Calculated properties

At the Boltzmann equation in PET-MAD (on a structure that the potential relaxed and DFT didn't) level, Al2BaTe4 (space group #125) (temperature: 300) shows a phonon mean free path at 50% cumulative lattice thermal conductivity at room temperature (BTE, machine-learning potential) of 19.9 nm. According to Boltzmann equation in PET-MAD (on a structure that the potential relaxed and DFT didn't), actinium bromide (space group #176) (temperature: 300) has a phonon mean free path at 50% cumulative lattice thermal conductivity at room temperature (BTE, machine-learning potential) of 15.4 nm.